Calculated properties

crystal & symmetry & system & theory & remark & result \\
\hline
rhombohedral intermetallic Hf2WCr3 & R-3m, No. 166 & neutral vacant Cr site, 24 atoms per supercell, pure elements as reference & DFT-PBEsol & - & formation energy 3.64 eV \\
tetragonal intermetallic TiPt6Ga & P4/mmm, No. 123 & neutral Ga-on-Pt antisite (next to 2 Ga, 8 Pt and 2 Ti), 32-atom supercell & DFT (r2SCAN) & - & mean outward NN displacement Δr around the defect -0.012 angstrom; maximum host-atom displacement 0.185 angstrom \\
orthorhombic potassium copper sulfide (KCuS) & Pnma, No. 62 & (001) facet, film 15.5 angstroms in thickness & DFT (r2SCAN) & - & electron affinity (EA) 2.21 eV \\
TiV5W2 & I4/mmm & Ta substituting for Ti, 1 in 4 & DFT (LDA) & doubtful: it includes the strain energy of another functional's geometry & substitution energy E_sub -0.03 eV \\
In4AlPSb4 & Cm & Sn substituting for In (site 2 of 4), 1 in 12 & DFT (r2SCAN) & - & a-axis lattice constant 14.76 angstrom; lattice parameter b 4.550 angstrom; length of lattice vector c 10.96 angstrom; average of the 4 shortest interatomic distances from the doping site 2.795 angstrom; relative change in mean atomic volume 0.808 % \\
hexagonal molybdenum gallium carbide (Mo2Ga2C) & P6_3/mmc, No. 194 & - & optPBE-vdW & - & DOS within ~0.4 eV of E_F 0.439 states/eV per atom \\
Pb4SnZnTe6 & P1 & neutral Pb-on-Te antisite (next to 6 Pb), 36-atom cell & DFT-PBEsol & - & mean outward NN displacement Δr around the defect -0.029 angstrom; maximum host-atom displacement 0.102 angstrom \\
trigonal intermetallic Pt3NiAl5(11-20) surface & P3m1, No. 156 & film 4.1 angstroms in thickness & hybrid DFT (HSE06) & doubtful & DOS within ~0.2 eV of E_F 0.441 states/eV per atom \\